DFT results

According to PBEsol+U, BaCaMo2O8 [I-4] has an enthalpy of mixing ΔH_mix from the I41/a end members BaMoO4 and CaMoO4 of 31.64 meV atom⁻¹.